First-principles data

We ran DFT-r2SCAN on a (11-20) slab of rhombohedral CdInSbSe [R3m] (6.7 Å thick) and found that its calculated E_gap is 1.29 eV.
When Fe substituting for Ni (next to 2 In, 8 Ni and 2 Sn) in Ni6InSn [P4/mmm] (1 in 24) is calculated with DFT-PBEsol, the D(E) averaged from about 0.4 eV below to about 0.4 eV above E_F is 0.970 states/eV per atom, the degree of spin polarisation around E_F is -22.44 %, the total magnetization of the cell is 5.836 μ_B and the maximum local spin moment is 2.761 μ_B.
We ran HISS on a (10-10) slab of trigonal Ga2Pd2YZn [P-3m1] (11.0 Å thick) and found that its calculated E_gap is 0.00 eV.
When orthorhombic Al2Ca6GaIr6 [Immm] is calculated with PET-OMat-S (machine-learned potential), the transverse wave speed c_T in a polycrystalline solid is 2.198 km s⁻¹ and the Debye temperature from elastic constants is 266.2 K.
We ran mBJ on a neutral cesium monovacancy in monoclinic AuCsSe2Zn [C2/m] (supercell size: 30 atoms) and found that its calculated largest gap near E_F is 2.756 eV and its calculated occupied-unoccupied gap is 0.000 eV.
We ran DFT-r2SCAN on a (100) slab of monoclinic ordered Ba0.75Sr0.25 [C2/m] (12.2 Å thick) and found that its electron work function is 2.29 eV.
When AlIn3N4 [Pm-3m] is calculated with SevenNet-0 (machine-learned potential), the E_f is 0.03 eV atom⁻¹.
We ran PET-MAD-S 1.6 (machine-learned potential) on a (010) slab of orthorhombic CCsNSe [Pnma] (15.9 Å thick) and found that its E_surf is 0.12 J m-2.
We ran DFT-r2SCAN on tetragonal Cd2GaLiS4 [I-42m] and found that its volume per atom is 22.8 Å³ per atom.
When a neutral Ga-on-P antisite (site 3 of 3) in In3Ga2P5 [C2] (30-atom cell) is calculated with r2SCAN+D3(BJ)-ATM, the calculated largest gap near E_F is 1.135 eV and the calculated occupied-unoccupied gap is 0.000 eV.
We ran DFT-PBEsol on monoclinic BrCl3Cs4I4Sn2 [C2/m] and found that its calculated E_gap is 1.22 eV.
When tetragonal CoTa2 [I4/mcm] is calculated with HISS, the D(E) averaged from about 0.4 eV below to about 0.4 eV above E_F is 0.616 states/eV per atom.
When the (11-20) surface of Hf3ZrN3 [R3m] (4.8 Å film) is calculated with HSE12s, the calculated E_gap is 0.00 eV.
When Ti2Co3IrPt2 [C2/m] is calculated with DFT-r2SCAN (remark: doubtful), the magnetic moment is 0.45 μ_B/atom.
When normal spinel Ga2MgO4 is calculated with SG4, the speed of sound (longitudinal, polycrystalline) is 7.337 km s⁻¹, the transverse wave speed c_T in a polycrystalline solid is 3.860 km s⁻¹ and the Debye temperature from elastic constants is 588.1 K.
When orthorhombic Cs2NiRh2S4 [Fmmm] is calculated with DFT-PBEsol, the speed of sound (longitudinal, polycrystalline) is 2.742 km s⁻¹, the transverse wave speed c_T in a polycrystalline solid is 1.392 km s⁻¹ and the Debye temperature from elastic constants is 159.8 K.